Computed values

| Compound | Space group | Case | Functional | Result |
|---|---|---|---|---|
| Sr₄Bi₆O₁₉ | I23 | - | r2SCAN | volume 15.8 Å³/atom |
| Au₂GeTe₂S | Cmc2₁ | - | HSE06+D3 | calculated band gap 0.00 eV |
| BaZnSbF | P4/nmm | - | HSE06 | calculated band gap 0.11 eV |
| SrAg₂Al₅ | Immm | - | r2SCAN | volume 19.8 Å³/atom |
| AgIn₂AsS₂ | I4̄m2 | Liᵢ | the study of a defect (r2SCAN+rVV10, against HSE06's band edges) | defect's formation energy in mid-gap, under the growth that favours it 0.62 eV; interstitial's formation energy in mid-gap, from its element -1.63 eV |
| AlHf₃N₂ (202̄1) surface | P6₃/mmc | - | r2SCAN | surface energy 1.93 J/m2 |
| ZrMoN₂ (101̄1) surface | P6₃/mmc | - | r2SCAN | work function 2.97 eV |
| Fe₂Co₂Al | R3̄m | - | r2SCAN+rVV10 | formation energy -0.28 eV/atom |